First-principles data

According to r2SCAN on r2SCAN+rVV10 geometries, a surface Hf atom (bonded to 3 O and 5 F, and to N of the adsorbate; 1.6 Å below the adsorbate-free surface's top heavy atom) beside intact adsorbed Zr(NMe2)4 on fluorinated monoclinic HfO2(-111) surface (18.3 F/nm²) (adsorbed at a surface density of 0.76 × 10¹⁴ per cm²) (remark: the surface is metastable, as it has a lower form; a bond of the surface opens) has an atoms-in-molecules (AIM) charge on Hf in the ground state of 2.70 e.